DFT results

Compound; Space group; Functional; Average distance between Zr and its 5 nearest neighbours [angstrom]; Average distance between Hf and its 5 nearest neighbours [angstrom]
Hf₃Zr₃B₃N₂; Cm; r²SCAN; 2.361; 2.345
HfZr₅C₃O₂; Cm; r²SCAN; 2.317; 2.274